Computed values

formula & system & theory & remark & result \\
\hline
CH$_3$CHCH(a) → CH$_3$CCH(a) + H(a) on the Al-terminated (100) face of RuAl & - & harmonic transition-state theory on r2SCAN+rVV10//rev-vdW-DF2 & the same calculation in rev-vdW-DF2 missed its lab check on barriers; the program warned about an electronic state & log10(k$_{rev}$/s⁻¹) at 300 °C, per site at unit coverages 8.1 \\
the reaction Ti(N(CH3)2)(Cp)* → Ti(N(CH3)2)* + (Cp)* on Si-terminated C54-TiSi2(111) & - & harmonic transition-state theory on RPBE//rev-vdW-DF2 & the surface itself rearranges; no saddle, and the path may rise further & log10(k$_{rev}$/s⁻¹) at 300 °C, per site at unit coverages 0.8 \\
reaction Ru(PhEt)(chd)* → Ru(cyclo[CH2CHCHCHCHCH])(PhEt)* + H* on Ru(10-15) & PhEt: ethylbenzene, chd: 1,3-cyclohexadiene & harmonic transition-state theory on RPBE//rev-vdW-DF2 & - & log10(k$_{rev}$/s⁻¹) at 300 °C, per site at unit coverages 9.1; log10 of the reactive sticking coefficient at 300 °C 0.0 \\
reaction Ru(acac)2(CO)2* → Ru(acac)2(CO)* + CO* on Ru/Si-terminated CsCl-type RuSi(110) & acac: acetylacetonate & harmonic transition-state theory on RPBE//rev-vdW-DF2 & - & log10(k$_{rev}$/s⁻¹) at 300 °C, per site at unit coverages -3.0; log10 of the reactive sticking coefficient at 300 °C -26.4 \\
surface reaction Mo(C$_2$H$_5$)F$_5$(ads) + H(ads) → MoF$_5$(ads) + C$_2$H$_6$(ads) on Mo(110) & - & harmonic transition-state theory on rev-vdW-DF2 & this method missed its lab check on barriers; only an estimate, as no saddle converged; a reactant or product has no intact minimum & log10(k$_{rev}$/s⁻¹) at 300 °C, per site at unit coverages -5.2 \\
the reaction Co(CH2CHCH)* → Co* + CH2CHCH* on Al/Co-terminated CoAl(110) & - & harmonic transition-state theory on RPBE//rev-vdW-DF2 & may include the slab's own magnetism; the program warned about an electronic state & log10(k$_{rev}$/s⁻¹) at 300 °C, per site at unit coverages 8.7 \\
reaction Ti(N(CH3)2)2Cl2* + Al(N(CH3)2)2* → Al(N(CH3)2)2Cl* + Ti(N(CH3)2)2Cl* on Al-terminated γ-TiAl(110) & - & harmonic transition-state theory on RPBE//rev-vdW-DF2 & may include the slab's own magnetism; close to its periodic image, so may depend on the cell's size & log10(k$_{rev}$/s⁻¹) at 300 °C, per site at unit coverages 4.5 \\
Mo(CO)₅* → Mo(CO)₄* + CO* on the Si-terminated (101̄1) surface of hexagonal MoSi₂ & - & harmonic transition-state theory on r2SCAN+rVV10//rev-vdW-DF2 & the same calculation in rev-vdW-DF2 missed its lab check on barriers & log10(k$_{rev}$/s⁻¹) at 300 °C, per site at unit coverages 3.0 \\
surface reaction MoO$_2$(NH$_3$)Cl(ads) → MoO$_2$(HCl)(NH$_2$)(ads) on Mo/N-terminated β-Mo$_2$N(001) & - & harmonic transition-state theory on optB88-vdW//rev-vdW-DF2 & the same calculation in rev-vdW-DF2 missed its lab check on barriers; a bond is so stretched that an adsorbate may be little more than its pieces; only an estimate, as no saddle converged & log10(k_−1/s⁻¹), reverse step, T = 300 °C 11.9 \\
Ti(NH$_3$)Cl$_2$(ads) → Ti(NH$_3$)Cl(ads) + Cl(ads) on TiN(100) with mixed N/Ti termination & - & harmonic transition-state theory on optB88-vdW//rev-vdW-DF2 & the same calculation in rev-vdW-DF2 missed its lab check on barriers; a lower minimum than the products' lies just after the saddle & log10(k$_{rev}$/s⁻¹) at 300 °C, per site at unit coverages 13.0 \\
the reaction Al(acac)(CH3)* → Al(acac)* + CH3* on Al-terminated θ-CuAl2(001) & acac: acetylacetonate & harmonic transition-state theory on RPBE//rev-vdW-DF2 & the surface itself rearranges & log10(k$_{rev}$/s⁻¹) at 300 °C, per site at unit coverages 11.3 \\
reaction NH$_3$* + F* → NH$_2$* + HF* on the Al/Ir-terminated IrAl(110) surface & - & harmonic transition-state theory on r2SCAN+rVV10//rev-vdW-DF2 & the same calculation in rev-vdW-DF2 missed its lab check on barriers & log10(k$_{rev}$/s⁻¹) at 300 °C, per site at unit coverages 9.7 \\
the reaction CH3CHCH2* → CH3CHCH* + H* on Al-terminated Al3Ti(110) & - & harmonic transition-state theory on RPBE//rev-vdW-DF2 & - & log10(k$_{rev}$/s⁻¹) at 300 °C, per site at unit coverages 7.8; log10 of the reactive sticking coefficient at 300 °C -13.7 \\
reaction Al(C₂H₅)₂* + RhCl₃* → Al(C₂H₅)₂Cl* + RhCl₂* on the Al/Rh-terminated RhAl(110) surface & - & harmonic transition-state theory on optB88-vdW//rev-vdW-DF2 & the same calculation in rev-vdW-DF2 missed its lab check on barriers; no saddle, as the path falls straight to the products & log10(k$_{rev}$/s⁻¹) at 300 °C, per site at unit coverages 4.7 \\
PtCl₂(CO)₂* + H* → PtCl(CO)₂* + HCl* on the Si-terminated PtSi(011) surface (b < a < c) & - & harmonic transition-state theory on optB88-vdW//rev-vdW-DF2 & the same calculation in rev-vdW-DF2 missed its lab check on barriers; a bond is so stretched that an adsorbate may be little more than its pieces; further bonds break past the saddle & log10(k$_{rev}$/s⁻¹) at 300 °C, per site at unit coverages 10.9 \\
reaction MoF$_5$* + SiCl$_3$* → MoF$_4$* + SiCl$_3$F* on the Si-terminated Mo$_3$Si(110) surface & - & harmonic transition-state theory on r2SCAN+rVV10//rev-vdW-DF2 & the same calculation in rev-vdW-DF2 missed its lab check on barriers; a bond is so stretched that an adsorbate may be little more than its pieces; further bonds break past the saddle & log10(k$_{rev}$/s⁻¹) at 300 °C, per site at unit coverages 3.9 \\
transfer of N(CH$_3$)$_2$ from adsorbed Al(N(CH$_3$)$_2$)I to the Al-terminated Al$_3$Ta(110) surface leaving adsorbed AlI & - & harmonic transition-state theory on r2SCAN+rVV10//rev-vdW-DF2 & the same calculation in rev-vdW-DF2 missed its lab check on barriers; the surface itself rearranges & log10(k$_{rev}$/s⁻¹) at 300 °C, per site at unit coverages 9.1 \\
the reaction Ta(CO)* → Ta* + CO* on N-terminated ε-TaN(10-11) & - & harmonic transition-state theory on r2SCAN+rVV10//rev-vdW-DF2 & the same calculation in rev-vdW-DF2 missed its lab check on barriers; a lower minimum than the products' lies just after the saddle & log10(k$_{rev}$/s⁻¹) at 300 °C, per site at unit coverages 12.8 \\
SiCl$_2$I$_2$(ads) → SiCl$_2$I(ads) + I(ads) on Si-terminated RhSi(011) (MnP type, axes b < a < c) & - & harmonic transition-state theory on RPBE//rev-vdW-DF2 & - & log10(k$_{rev}$/s⁻¹) at 300 °C, per site at unit coverages 1.8; log10 of the reactive sticking coefficient at 300 °C -8.7 \\
the reaction SiI2OC(CH3)(CHC(CH3)(O))* → acac* + SiI2* on Ni/Si-terminated NiSi(111) & acac: acetylacetonate & harmonic transition-state theory on optB88-vdW//rev-vdW-DF2 & the same calculation in rev-vdW-DF2 missed its lab check on barriers; the surface itself rearranges; a bond is so stretched that an adsorbate may be little more than its pieces & log10(k$_{rev}$/s⁻¹) at 300 °C, per site at unit coverages 4.1 \\
the reaction O3* → O2* + O* on Rh(111) precovered with 6.0 Cl per nm² & 1.01 nm² cell & harmonic transition-state theory on r2SCAN+rVV10//rev-vdW-DF2 & the same calculation in rev-vdW-DF2 missed its lab check on clean surfaces' barriers; the saddle has no imaginary mode on a rigid slab; the saddle is mainly another motion than the bond's breaking; the slab's lower magnetic state isn't used & log10(k$_{rev}$/s⁻¹) at 300 °C, per site at unit coverages -6.7; log10 of the reactive sticking probability at 300 °C, assuming no blocking by the layer 0.0 \\
the reaction Ir(MeCp)(chd)* → Ir(cyclo[C(CH2)CHCHCHCH])(chd)* + H* on Ir(211) & chd: 1,3-cyclohexadiene & harmonic transition-state theory on rev-vdW-DF2 & this method missed its lab check on barriers; a pose with a barely broken bond is lower & log10(k$_{rev}$/s⁻¹) at 300 °C, per site at unit coverages -8.1 \\
the reaction SiH2CH3* → SiHCH3* + H* on W(110) & - & harmonic transition-state theory on r2SCAN+rVV10//rev-vdW-DF2 & the same calculation in rev-vdW-DF2 missed its lab check on barriers & log10(k$_{rev}$/s⁻¹) at 300 °C, per site at unit coverages 8.3 \\
the reaction cyclo[CCCHCHCH]* → CHCHCHCC* on Si-terminated NbSi2(10-12) & - & harmonic transition-state theory on optB88-vdW//rev-vdW-DF2 & the same calculation in rev-vdW-DF2 missed its lab check on barriers & log10(k_−1/s⁻¹), reverse step, T = 300 °C -1.9 \\
the reaction Co(tmeda)Cl2* + SiI3* → Co(tmeda)Cl* + SiClI3* on Co/Si-terminated CoSi(100) & tmeda: tetramethylethylenediamine & harmonic transition-state theory on RPBE//rev-vdW-DF2 & an adsorbate has partly split; close to its periodic image, so may depend on the cell's size; the barrier may be too low, as DFT didn't follow the whole path; the barrier may be far too high, as the path may not begin at the reactant's lowest pose & log10(k$_{rev}$/s⁻¹) at 300 °C, per site at unit coverages 4.3 \\
the reaction chain-C6* → CCCCC* + C* on Al/Sc-terminated Al3Sc(111) & chain-C6: a chain of bare carbon atoms & harmonic transition-state theory on RPBE//rev-vdW-DF2 & an adsorbed atom has sunk below the surface; the surface itself rearranges & log10(k$_{rev}$/s⁻¹) at 300 °C, per site at unit coverages -3.8 \\
dissociation of SiI$_3$N(C(CH$_3$)(NCH$_3$))(CH$_3$)* into Me-amd* and SiI$_3$* on the Si-terminated IrSi(011) surface (axes b < a < c) & Me-amd: N,N'-dimethylacetamidinate & harmonic transition-state theory on rev-vdW-DF2 & this method missed its lab check on barriers; the path may rise further; a lower path, on which other bonds change too, may exist; only an estimate, as no saddle converged; further bonds break past the saddle & log10(k$_{rev}$/s⁻¹) at 300 °C, per site at unit coverages -10.7; log10 of the reactive sticking coefficient at 300 °C -0.4 \\
the reaction Co(CO)3(NO)* + O* → Co(CO)2(NO)* + CO2* on Co(0001) & - & harmonic transition-state theory on rev-vdW-DF2 & this method missed its lab check on barriers; only an estimate, as no saddle converged & log10(k$_{rev}$/s⁻¹) at 300 °C, per site at unit coverages 6.0 \\